First-principles data

rev-vdW-DF2 gives Cd4Zn3SeS6 in C2 (close pair) (remark: doubtful: it includes the strain energy of another functional's geometry) a pair interaction energy (negative = attractive) of 0.004 eV. r²SCAN+D3(BJ) predicts that the (100) ScSbTe surface in I4/mmm, tetragonal (4.1 Å film) has a surface formation energy of 0.4 J/m2. HSE predicts that neutral Va<sub>B</sub> in Hf<sub>4</sub>BN<sub>3</sub> in Pm-3m, cubic (32-atom cell) has a density of states N(E) averaged over approximately E<sub>F</sub> ± 0.4 eV of 0.241 states/eV per atom. OFR2 gives Hg<sub>Zn</sub> in SrPtCuZn intermetallic in R3m, rhombohedral (1 in 8) (remark: doubtful: it includes the strain energy of another functional's geometry) an energy of substitution of 0.6 eV. r²SCAN gives Sc<sub>6</sub>IrCo<sub>5</sub> intermetallic in C2/m, monoclinic a density of states N(E) averaged over approximately E<sub>F</sub> ± 0.4 eV of 0.478 states/eV per atom and a spin polarisation in the vicinity of the Fermi level of -11.95 %. r²SCAN+rVV10 gives Mg2ZnCoF8 in P-1 a largest local spin magnetic moment μ<sub>spin</sub> of 2.767 μB. GGA-PBEsol gives the (110) surface of cobalt platinum silicide (CoPtSi) in F-43m, cubic (9.6 Å film) a WF of 5.0 eV. r²SCAN gives Mg<sub>4</sub>In<sub>3</sub> intermetallic in Immm, orthorhombic a unit-cell parameter a of 3.273 angstrom, a unit-cell parameter b of 4.357 angstrom, a unit-cell edge length c of 22.16 angstrom, a density of 4.641 g/cm³, an average nearest-neighbour interatomic distance of 3.116 angstrom and a minimum nearest-neighbour distance of 3.097 angstrom. rev-vdW-DF2 predicts that W<sub>Hf</sub> in hafnium zirconium titanium nitride (HfZrTi<sub>2</sub>N<sub>4</sub>) in R-3m, rhombohedral (1 in 4) has a density of states N(E) averaged over approximately E<sub>F</sub> ± 0.4 eV of 0.389 states/eV per atom. r²SCAN+D3(BJ) predicts that a two-dimensional (2D) nanosheet of RhPoBr in C2/m, monoclinic (1 layer) has a theoretical bandgap energy of 1.3 eV. GGA-PBEsol gives the (100) monoclinic TiNi surface (5.6 Å film) a theoretical bandgap energy of 0.0 eV. Experiment gives bulk TiNi (martensite, P21/m) a band gap of 0 eV (metallic, no gap). MACE-MPA-0 (machine-learned potential) predicts that AgAuLiPO4 in I-4 has a ΔH<sub>f</sub> of -1.5 eV per atom. HSE gives neutral Ga<sub>As</sub> (site 3 of 4) in Ga<sub>3</sub>B<sub>5</sub>N<sub>4</sub>As<sub>4</sub> in Cm, monoclinic (32-atom cell, from the pure elements) (remark: doubtful: it includes the strain energy of another functional's geometry) an energy of formation of 1.0 eV. r²SCAN predicts that neutral Va<sub>Pd</sub> (site 2 of 3) in Pd<sub>5</sub>AuAl<sub>6</sub> intermetallic in P2/m, monoclinic (24-atom cell) has a density of states N(E) averaged over approximately E<sub>F</sub> ± 0.4 eV of 0.269 states/eV per atom. r²SCAN predicts that Mg<sub>2</sub>Ba<sub>2</sub>AsPH<sub>2</sub> in P31m, trigonal has a ΔH<sub>f</sub> of -1.0 eV per atom. HSE gives the (100) surface of SrIn<sub>8</sub> intermetallic in I4/mmm, tetragonal (14.7 Å film) (remark: doubtful: it includes the strain energy of another functional's geometry) a surface formation energy of 0.4 J/m2.